- gas-phase reaction TaBr2 → TaBr + Br: a collision-limit estimate on PBE0-D3(BJ) (remark: not checked against measurements; a ground state's spin is unsure; spin-orbit coupling is treated only roughly) log10 of an upper bound on the high-pressure rate constant in s⁻¹ at 200 °C -35.6, log10 of an upper bound on the high-pressure rate constant in s⁻¹ at 300 °C -26.6, log10 of an upper bound on the high-pressure rate constant in s⁻¹ at 400 °C -20.2
- Co(CH3)Cl adsorbed on Al/Co-terminated CoAl(110): optB88-vdW//rev-vdW-DF2 (remark: the same calculation in rev-vdW-DF2 missed its lab check) ΔEf [Co(s), CH4(g), HCl(g), H2(g) reference] 0.06 eV
- cyclo[CCHCH2CHCHCHCH2CH]* + O* → cyclo[CCCH2CHCHCHCH2CH]* + OH* on Rh(111): rev-vdW-DF2 (remark: this method missed its lab check) barrier height from the separately adsorbed reactants 1.32 eV
- As-site-doped GaAs (F-43m) with 8.1×10²⁰ Ge atoms per cm³ (3.7% of that sublattice), regularly spaced neutral dopants, constrained to the pristine r2SCAN cell, no SO coupling: LAK on r²SCAN geometries (remark: not checked against measurements) number of free holes per dopant atom 1
- amorphous SiO2 with 4.1 OH per nm², 3-hexyne adsorbed, 1.45 nm² cell: r²SCAN+rVV10 (remark: one patch of a glass that a learned potential made; the slab has a lower form) shortest C–H distance between the molecule and the surface (C in the molecule, H in the surface) 2.14 Å, Q_Bader(adsorbate) 0.08 e
- amorphous InGaZnO4 with 6.9×10¹⁴ OH/cm², reaction O-SiH2(NHtBu)* + H2O → O-SiH2(OH)* + tBuNH2 (co-reactant's ligand exchange; following O-H* + SiH2(NHtBu)2 → O-SiH2(NHtBu)* + tBuNH2; the grafted Si is bonded to one O of the surface), 1.16 nm² surface cell: transition-state theory on rev-vdW-DF2//r²SCAN+rVV10 (remark: r2SCAN+rVV10 missed its lab check on barriers; one patch of a glass that a learned potential made) log k (base 10, s⁻¹) referenced to the adsorbed state, T = 300 °C 9.1, log k (base 10, s⁻¹) referenced to the adsorbed state, T = 400 °C 9.6
- cyclo[C(CHCH3)CHCHCHCH]* + O* → cyclo[C(CHCH2)CHCHCHCH]* + OH* on Ni(111): RPBE//rev-vdW-DF2 (remark: not checked against measurements) reaction energy E_rxn, non-interacting separate adsorbates 0.29 eV
- gaseous SiH2F⁺, singlet, cation of: fluorosilyl radical: ωB97X-D3(BJ) Si–H distance (center to ligand) 1.464 Å, d(Si–F) 1.541 Å, fluorine–silicon–hydrogen angle 116 degrees, ∠H–Si–H 128 degrees
- amorphous SiO2 sandwiched between Mo(110) electrodes with 1.8 additional O atoms/nm², Mo atom (bonded to 2 O at 2.18 to 2.38 Å and 9 Mo at 2.59 to 3.23 Å; in the electrode's outer plane) in a stack: PBEsol ΔSCF on r²SCAN geometries (remark: atoms' shifts narrowly missed their lab check; one small model of the interface; the stack has a lower, rebuilt form) XPS binding energy of Mo 3d5/2 with respect to the Fermi level, calibrated to a single experimental line 228.40 eV, Mo 3d binding energy shift relative to the average peak position in the electrode interior 0.28 eV, Mo 3d BE shift due to initial-state effects, relative to the average BE inside the electrode 0.44 eV, screening part of the Mo 3d XPS chemical shift, measured from the mean peak position inside the electrode -0.16 eV
- an isolated pair of neutral Li and Si atoms, lowest electronic state found, spin-unrestricted: scalar-relativistic r²SCAN number of unpaired electrons (nα − nβ) at r = 0.05 Å 1, number of unpaired electrons (nα − nβ) at r = 0.07 Å 1, number of unpaired electrons (nα − nβ) at r = 0.1 Å 1, number of unpaired electrons (nα − nβ) at r = 0.125 Å 1, number of unpaired electrons (nα − nβ) at r = 0.15 Å 1, number of unpaired electrons (nα − nβ) at r = 0.2 Å 1
- Ge (Fd-3m) substitutionally doped with 1.4×10²¹ cm⁻³ In (3.12 at.%), periodic charge-neutral doping, pristine r2SCAN lattice constants, SOC not included, using the L-valley conduction band edge: r2SCAN (remark: not checked against measurements) distance of EF below the VB edge 0.467 eV, height of the conduction-band minimum (CBM) above the Fermi energy 0.817 eV
- CH3CH2CH3 adsorbed on Mo(111): optB88-vdW//rev-vdW-DF2 (remark: the same calculation in rev-vdW-DF2 missed its lab check on binding energies) harmonic Gibbs free energy of adsorption at 10 Pa and 200 °C 0.65 eV, harmonic Gibbs free energy of adsorption at 10 Pa and 300 °C 0.87 eV, harmonic Gibbs free energy of adsorption at 10 Pa and 400 °C 1.09 eV
- an As dangling bond (backed by one As, one Ga and one In) with O in place of the As near the interface of Al2O3 on As-terminated In0.5Ga0.5As(001), 0.9 Å into the In0.5Ga0.5As from interface 1, the upper As-terminated (001) face of In0.5Ga0.5As against Al2O3: HISS (remark: one site in one model; a metastable level in HSE06; the same calculation in HSE06 missed its lab check) thermodynamic charge transition level ε(0/-1) referenced to the In0.5Ga0.5As valence band maximum 0.58 eV
- SiH2OC(CH3)(CHC(CH3)(O))* → SiH2* + acac* on Ru(10-15), acac: acetylacetonate: RPBE//rev-vdW-DF2 (remark: only an estimate, as no saddle converged; the top lies below the separated reactants or products) forward activation barrier from the adsorbed reactant -0.12 eV
- single gas-phase pair of neutral Cl and Fe atoms, pair energy minus the sum of the isolated-atom energies, lowest state found: scalar-relativistic Hartree-Fock (remark: not checked against measurements) V(r = 1.8 Å) -0.652 eV
- (201) platinum silicide surface (#62), outer planes as cut: Si/Pt/Pt/Si at depths of 0.0/0.1/1.1/1.2 Å, axes: 5.7 × 3.6 × 6.0 Å: rev-vdW-DF2 (remark: not checked against measurements) workfunction 5.30 eV; vs measured: PtSi (Pnma): work function = 5.4 eV (approximate mid-value of reported values)